Calculations on the (0 1 0) facet of Sc$_6$SiS$_5$ [C2/m, #12] (16.5 Å thick) with PET-OMAD-S (machine-learned potential) yield a surface energy γ of 1.2 J/m2.

With LDA, we obtain for a neutral tin-on-nickel antisite (SnNi) (next to 6 Sn and 3 Y) in SnNiY [P31m, #157] (supercell size: 27 atoms) a density of states within about 0.4 eV of the Fermi energy of 0.433 states/eV per atom.

With PBEsol, we obtain for tantalum replacing zirconium (TaZr) in Zn$_2$Ir$_4$ZrHf [P4/mmm, #123] (on 1 of 4 sublattice sites) (remark: doubtful) a density of states within about 0.4 eV of the Fermi energy of 0.400 states/eV per atom.

With r2SCAN, we obtain for arsenic replacing nitrogen (AsN) in Ba$_4$N$_2$F [R$\bar{3}$m, #166] (on 1 of 8 sublattice sites) a density of states within about 0.4 eV of the Fermi energy of 0.260 states/eV per atom.

With HSE06, we obtain for the neutral nickel vacancy (VNi) (site 2 of 2) in SnNi$_6$Pt [P$\bar{6}$m2, #187] (24-atom simulation cell, with respect to the elemental phases) (remark: doubtful: it includes the strain energy of another functional's geometry) a formation energy of 0.6 eV.

With WC, we obtain for the neutral nitrogen vacancy (VN) in FeSr$_3$N$_3$ [P6$_3$/m, #176] (supercell size: 28 atoms) a density of states within about 0.4 eV of the Fermi energy of 0.329 states/eV per atom, a spin polarization around the Fermi energy of -7.97 %, a total magnetic moment per cell of 0.378 μB and a largest local spin magnetic moment μ$_{spin}$ of 2.430 μB.

Calculations on a 2D slab of GaInSe$_3$ [Cmc2$_1$, #36] (layer count 2) with HSEsol yield a calculated minimum direct energy gap of 1.968 eV and a harmonic average of the effective mass of holes over crystal directions of 0.564 m_e.

Calculations on the (0 1 0) facet of Al$_3$Ga$_2$PAs$_4$ [Imm2, #44] (8.0 Å thick) with HSE06 yield an electron affinity (EA) of 4.0 eV.

Calculations on a neutral palladium-on-indium antisite (PdIn) in InPd$_2$Zr$_3$ [P4/mmm, #123] (supercell size: 24 atoms) with r2SCAN yield an average displacement of first-nearest-neighbor atoms away from the defect site of -0.036 Å and a maximum host-atom displacement Δr$_{max}$ of 0.072 Å.

With PBEsol, we obtain for Nb12Ga6BC5 [P-31m] (remark: doubtful) a Nb$_2$GaC–Nb$_2$GaB mixing energy (P63/mmc endmembers as reference) of -7.390 meV per atom.

With r2SCAN, we obtain for the neutral vanadium vacancy (Vac$_{V}$) (site 1 of 4) in RuV$_{15}$ [Pm$\bar{3}$m, #221] (supercell size: 32 atoms) a density of states within about 0.4 eV of the Fermi energy of 1.301 states/eV per atom.

With PBEsol+DMFT, we obtain for RhFeSrP$_2$ [I$\bar{4}$m2, #119] a calculated band gap of 0.0 eV.

With rVV10, we obtain for a neutral sulfur-on-molybdenum antisite (SMo) in TaMo$_2$TiS$_8$ [P$\bar{6}$m2, #187] (supercell size: 36 atoms) an average displacement of first-nearest-neighbor atoms away from the defect site of 0.091 Å and a maximum host-atom displacement Δr$_{max}$ of 0.165 Å.

With r2SCAN, we obtain for Ni$_4$Cu$_2$Pt [P$\bar{1}$, #2] a density of states within about 0.4 eV of the Fermi energy of 0.973 states/eV per atom, a spin polarization around the Fermi energy of -64.81 %, a largest local spin magnetic moment μ$_{spin}$ of 0.702 μB and a PtNi$_6$–PtCu$_6$ mixing energy (R$\bar{3}$ endmembers as reference) of 43.05 meV per atom.

Calculations on PtNi$_3$Rh [Cm, #8] with r2SCAN yield a net magnetization of 0.8 μ_B/atom.

Calculations on the (1 0 0) facet of Ni$_6$Fe$_5$Cr [C2/m, #12] (6.1 Å thick) with PET-OMat-S (machine-learned potential) yield a surface energy γ of 2.2 J/m2.